Sn2GeSi5 in Imm2; r²SCAN+SOC; volume: 23.9 Å³/atom
orthorhombic copper zinc tin sulfide in Ama2, under uniaxial strain of +1.6% in the [100] direction; r2SCAN meta-GGA; density of states within about 0.4 eV of the Fermi level: 0.280 states/eV per atom; energy relative to the unstrained cell: 1.004 meV/atom; uniaxial stress, positive in tension: 0.885 GPa